| Compound | Symmetry | Functional | Effective hole mass parallel to b [mₑ] | Hole effective mass mh* at 6° from the (100) normal [mₑ] | Effective mass of holes at 6° to the c-axis [mₑ] |
|---|---|---|---|---|---|
| AgCsPSe3 | P2_1/c, No. 14 | r²SCAN+rVV10 | 0.75 | 1.5 | 2.6 |